Simulation summary

NiAl (Pm-3m), Co migration by the vacancy mechanism, on Ni's site, paired with a vacancy of Ni; r²SCAN (remark: not checked against measurements; an upper bound; activation energies built on it missed their lab check); barrier to long-range 3D migration: 3.18 eV; energy of the highest solute–vacancy exchange transition state above the lowest-energy solute–vacancy pair: 2.92 eV
KB6 (Pm-3m), r2SCAN structure; PBEsol; ρ₀λ figure of merit in the constant-mean-free-path approximation: 17.1 ×10⁻¹⁶ Ω m²
complex of added hydrogen and a trivalent silicon center (back-bonded to three C) near the interface in SiO2-covered polar-face 4H-SiC, d = 0.8 Å into 4H-SiC, interface 1: SiO2/Si-face 4H-SiC(0001); HISS (remark: one site in one model; a lower structure may be missing; the same calculation in HSE06 missed its lab check); energy gain on capture of a free H atom (positive if bound) without change of the charge state 0: 3.71 eV; H binding energy Eb (vs. free atom, positive = bound, EF at the 4H-SiC VBM): 1.71 eV; energy gain on capture of a neutral H atom from vacuum (Fermi level at the centre of the 4H-SiC gap, positive if exothermic): 3.55 eV; BE w.r.t. free H atom (positive = bound, EF at 4H-SiC CB edge): 3.57 eV
amorphous gallium zinc oxide with an atomic Ga:Zn ratio of 1:2, O atom (bonded to 4 Zn; 3.75 Å from the defect) at interstitial H (charge +1; as a hydroxyl; nearest metals Zn at 2.3 Å, Zn at 2.4 Å, Ga at 2.5 Å, Zn at 2.5 Å and Zn at 2.6 Å); HSE06 on r2SCAN geometries (remark: such values missed their lab check; a learned potential made the glass); ¹⁷O quadrupole coupling constant (C_Q): 4.86 MHz
tetragonal (P42/nmc) HfO2 with Al on 3.12% of the cation sites and Nb on 3.12% of the cation sites, stress-free, one quasi-random Hf30AlNbO64 cell; r2SCAN+rVV10 (remark: this method missed its lab check; the tetragonal cell is distorted, and is tetragonal only on average; the cell is held, and may deform if free; functionals disagree widely); direction-averaged clamped-strain static permittivity: 48.2; smallest principal value of εr^S (static): 17.4; intermediate principal value of the clamped static dielectric tensor: 60.4; maximum principal value of the clamped static dielectric tensor (constant strain): 66.7
α-Al2O3 (R-3c), Rh on Al's site, neutral, averaged over directions; PBEsol (partly with r2SCAN force constants) + T-matrix and Boltzmann transport (remark: the same calculation in r2SCAN missed its lab check); critical defect concentration for a 10% drop in κL at 300 K: 4e+19 per cm³; critical defect concentration for a 50% drop in κL at 300 K: 6.6e+20 per cm³
Y3In5 (Cmcm), at the r2SCAN equilibrium geometry, lattice constants ordered b < a < c; HSE06; (ρ₀λ)_a, constant mean free path: 21.3 ×10⁻¹⁶ Ω m²; (ρ₀λ)_b, constant mean free path: 31.1 ×10⁻¹⁶ Ω m²; ρλ along the c axis at constant λ: 22.3 ×10⁻¹⁶ Ω m²; resistivity times electron mean free path (same λ for all states, from the directional mean of the conductivity): 24.2 ×10⁻¹⁶ Ω m²
amorphous In-Ga-Zn oxide (In:Ga:Zn = 3:1:1), O atom (bonded to 4 In; 2.96 Å from the defect) at an O vacancy holding one H (charge -1; as H on metal; the missing O was bonded to 3 In and 1 Ga; nearest metals Ga at 1.7 Å, In at 2.4 Å, In at 2.6 Å, In at 2.9 Å and In at 3.4 Å); HSE06 on r2SCAN geometries (remark: such values missed their lab check; a learned potential made the glass; it may ionize in a larger cell; metals trap two of the electrons, and in HSE06 such forms are almost never as stable as charge +1; includes a lasting rearrangement of the glass); ¹⁷O quadrupole coupling constant (C_Q): 1.49 MHz
amorphous phase of In-Ga-Zn-O with 1:3:2 cation stoichiometry, Zn atom (bonded to 4 O; 3.45 Å from the defect) at interstitial H (charge -1; as a hydroxyl; nearest metals Ga at 2.4 Å, In at 2.7 Å, In at 2.8 Å, Ga at 3.1 Å and Zn at 3.4 Å); r²SCAN (remark: such values missed their lab check; a learned potential made the glass; metals trap two of the electrons, and in HSE06 such forms are almost never as stable as charge +1); ⁶⁷Zn NMR quadrupolar coupling parameter C_Q: 17.1 MHz; EFG asymmetry parameter η: 0.45
HfO2-on-SiO2 dielectric stack on the (001) surface of silicon, Si atom (bonded to 1 H at 1.55 Å, 2 O at 1.71 to 1.73 Å and 2 Si at 2.36 to 2.43 Å; bonded to the added H; 0.3 Å into the Si from the Si/SiO2 interface at the channel's upper face) at interstitial H (charge -1; 0.4 Å into the Si from the Si/SiO2 interface at the channel's upper face) in a stack; PBEsol ΔSCF on HSE06 geometries (remark: atoms' shifts narrowly missed their lab check; one small model of the interface; the frozen core made Si's shifts 12% too large in test molecules); Si 2p BE shift (zero at the mean line inside defect-free Si): 0.79 eV; Si 2p ΔBE (initial-state part, ref. mean BE inside the Si without the defect): 0.23 eV; screening contribution to the Si 2p binding-energy shift with respect to the average inside the silicon without the defect: 0.56 eV
gas-phase dissociative ionization e⁻ + nOctSH → CH3CH2CH2CH2CH2CH2CH2CH2S + H⁺ + 2 e⁻, parent molecule: 1-octanethiol; CCSD(T)//ωB97X-D3(BJ) (remark: not checked against measurements); thermochemical reaction threshold ΔE(0 K): 17.27 eV
scission of surface-bound CCCHCO into surface-bound CHCC and CO on Co(0001); RPBE//rev-vdW-DF2; activation barrier relative to the adsorbed reactant: 0.32 eV